First-principles data

- CaGa2H2 (P-3m1, no. 164), in the BaGa2H2 lattice: LAK calculated band gap 0.00 eV
- Ir2ZnC2 (I4/mmm, no. 139): GGA-PBE volume 12.1 A^3/atom
- Co2Pd (P-6m2, no. 187): r²SCAN electronic DOS in a window of about ±0.2 eV centered on the Fermi energy 0.791 states/eV per atom, spin polarization P close to the Fermi level -69.32 %, max. atomic spin moment m_s 2.185 μ_B
- HfZrCN (P-6m2, no. 187), (0001) biaxial strain, ε = -1%: MACE-MPA-0 (machine-learned potential) strain energy 4.452 meV/atom, avg. in-plane stress (+ = tension) -5.756 GPa
- Nb2Ta3C5 (R3m, no. 160): PET-OMAD-S (machine-learned potential) heat of formation -0.09 eV per atom
- TiGeC2 (P63mc), +1.6% biaxial strain in the (0001) plane: GGA-PBEsol (remark: without LO-TO splitting) ω_max(Γ) 746 cm⁻¹
- Al2PAs (R3m): vdW-DF-cx electron effective mass 0.32 mₑ
- InGaPAs (Pm, no. 6): DFT-LDA volume 23.3 A^3/atom
- VTa2NbC4 (Pmm2): r²SCAN+rVV10 heat of formation -0.66 eV per atom
- MnFePtNi9 (P4mm), +2% biaxial strain in the (110) plane, other dimensions held: GGA-PBE net spin moment 1.02 μB per atom
- VCrIr2B2 (P-62m, no. 189): GGA-PBE volume 10.9 A^3/atom
- Pb2Si3C3Sn2 (R3m, no. 160): GGA-PBE calculated density 6.391 g/cm^3, mean nearest-neighbour distance 2.186 Å, lattice parameter along the a axis 3.367 Å, c lattice constant 61.30 Å, average distance from the Pb site to its first coordination shell 3.257 Å
- LuYO3 (P3m1): GGA-PBE electron effective mass 0.46 mₑ
- WVO4 (Cmmm), spins ferromagnetic: HSE calculated band gap 0.00 eV
- cubic perovskite BaMoO3 (Pm-3m, no. 221), at 20 GPa: PW91+U electronic DOS in a window of about ±0.2 eV centered on the Fermi energy 0.345 states/eV per atom
- Ge5Si7 (Cm), -1% biaxial strain in the (001) plane: Tersoff (force field) strain energy 2.165 meV/atom, avg. in-plane stress (+ = tension) -1.638 GPa
- Si3C5, 2D form, under an in-plane biaxial strain of +0.8%: DFT-LDA strain energy 2.339 meV/atom, average in-plane stress (tensile positive) 2.401 N/m
- Mg2Sn2STe3 (Pmmm, no. 47): GGA-PBE volume 28.5 A^3/atom
- CaMg4Sc (P-6m2, no. 187): PET-OMat-S (machine-learned potential) heat of formation -0.02 eV per atom
- Pt2Ge (P63/mmc, no. 194), at 20 GPa: r²SCAN (remark: doubtful) c lattice constant 5.516 Å
- TaPd3 (Pm-3m): PET-OMat-S (machine-learned potential) Hill-averaged shear modulus G_H 39.02 GPa, E_Hill 109.9 GPa, C11 231.0 GPa, C12 181.8 GPa, C44 53.17 GPa, Poisson's ratio (Voigt–Reuss–Hill average) 0.408
- θ-TaN (P-6m2), +0.8% uniaxial strain along [1-100]: MACE-MPA-0 (machine-learned potential) (remark: without LO-TO splitting) ω_max(Γ) 441 cm⁻¹
- HfNb2TiO8 (Cmm2, no. 35), (010) biaxial strain, ε = +4.5%: LAK spin polarization P close to the Fermi level 85.51 %, max. atomic spin moment m_s 0.814 μ_B
- BiMnO3 (R3m, no. 160), (11-20) biaxial strain, ε = -3%: GGA-PBE electronic DOS in a window of about ±0.2 eV centered on the Fermi energy 0.132 states/eV per atom, spin polarization P close to the Fermi level 94.33 %, max. atomic spin moment m_s 3.654 μ_B, avg. in-plane stress (+ = tension) -5.803 GPa [observed: unstrained BiMnO3 (monoclinic perovskite, C2): ordered moment 3.2 μB (for Mn, 20 K, neutron powder diffraction)]